RPBE predicts that Al3PAs2 in I-4m2 (-2.25% uniaxial strain along [100], other dimensions held) has a strain energy of 5.032 meV atom⁻¹ and a stress along the uniaxial loading direction (positive for tension) of -3.139 GPa. PET-OMAD-S (machine-learned potential) predicts that Tl$_{2}$TaNbS$_{5}$O in No. 47 (pressure: 3 GPa) has a mean atomic volume of 20.1 Å3/atom. HSE06@PBE gives a 2D form of Ga$_{2}$SeS a computed bandgap energy of 3.18 eV. DFT-PBEsol predicts that HgZn$_{3}$S$_{4}$ in No. 6 (pressure: 6 GPa) has a computed bandgap energy of 1.27 eV.